{"formula": "H-terminated Si(110) (one H per surface Si) after addition of 1.6 HF per nm²", "case": "recoil ejection of SiHF2 from the surface, whole SiHF2 group kicked along the outward surface normal, 1 Si–Si bond to the surface, group's Si atom 0.91 Å below the topmost atom, 1.25 nm² cell, 0 K", "xc": "r2SCAN", "remark": "Bader's method divides the host's own bonds unreliably", "Bader partial charge on the recoil silicon atom before it is kicked [e]": 2.10, "mean Bader charge ⟨q_Si⟩ of its bonding partners before the recoil [e]": 0.70}